{"compound": "freestanding Hf0.5Zr0.5O2 membrane with (-111) faces and 6 cation layers, derived from the monoclinic P21/c polymorph", "system": "Hf and Zr in alternate planes, bare, doped with 1 La for Hf and 1 F for O per 44 Å² cell, dopants in the second cation layer", "method": "r2SCAN+rVV10", "remark": "not checked against measurements", "mean effective co-ordination number of lanthanum": 6.7, "average bond length d_avg at the La site [angstrom]": 2.359, "mean Bader charge q_B of lanthanum [e]": 2.15, "mean count of cations coordinating F": 3, "average bond length d_avg at the F site [angstrom]": 2.260, "mean Bader charge q_B of fluorine [e]": -0.79}